Calculated properties

Ho2ReO5 (space group I4/m) was studied in r²SCAN shifted to the HSE06 gap, where its refractive index at 589 nm (across c) equals 2.47 and its refractive index at 589 nm (along c) equals 2.70. RaLaBr4 (space group C2/c) was studied in r²SCAN+rVV10, where its electrons per atom (filled shells, La 5d) equals 1.8, its band centre from the Fermi level (filled shells, La 5d) equals -3.99 eV, its electrons per atom (filled shells, La 4f) equals 0.2, its band centre from the Fermi level (filled shells, La 4f) equals -3.02 eV, its electrons per atom (filled shells, Br 4p) equals 5.5 and its band centre from the Fermi level (filled shells, Br 4p) equals -5.93 eV.